First-principles data

PET-OMAD-S (machine-learned potential) predicts that gray antimony (Sb) (+1.5% isotropic strain within the (10-10) plane) has an elastic strain energy of 2.792 meV atom⁻¹ and a direction-averaged in-plane stress σip (positive for tension) of 0.995 GPa.

LDA predicts that RbCu3Se2 in P-3m1, trigonal has a ΔEf of -0.35 eV atom⁻¹.

PET-OMat-S (machine-learned potential) gives Y2CoZnC in P4/mmm, tetragonal a bulk modulus B0 of 102 GPa.

HSE06 gives ordered SrBr0.75Cl1.25 in Pm, monoclinic a ΔEf of -2.55 eV atom⁻¹.

rMS-RPBEl predicts that MgY2Co2 in Immm, orthorhombic (under an applied pressure of 1.5 GPa) has a density of electronic states g(E) within roughly 0.2 eV on either side of the Fermi level of 0.533 states/eV per atom.

MS2 gives LiInP in P-3m1, trigonal a calculated direct band gap of 0.987 eV.

rVV10 gives ZrPtS4 in C2/m, monoclinic a frequency of the highest optical mode at Γ in the computed cell of 329.2 1/cm.

PBEsol gives LuRhPtAu in Pmmm an average volume per atom of 16.5 Å3/atom.

PET-MAD-S 1.6 (machine-learned potential) predicts that K2HfH6 in P-62m, hexagonal (+1% isotropic strain within the (0001) plane) has an average volume per atom of 12.5 Å3/atom.

AM05 gives ordered Si0.5Ge0.5O2 in Pnc2, orthorhombic an average ε∞ of 3.875 and a polarization-averaged long-wavelength refractive index of 1.968.

HSE12s predicts that ordered YTe0.5Se0.5 in R3m, rhombohedral has an average volume per atom of 26.2 Å3/atom.

HSE06 gives Ag2ZnSiSe2S2 in Pc, monoclinic a calculated Eg of 2.11 eV.